First-principles data

Formula; Space group; Theory; Cell parameter a [Å]; Lattice parameter b [Å]; c [Å]
Pb4Cd3SnSe8; Pm; DFT (r2SCAN); 8.463; 4.203; 12.18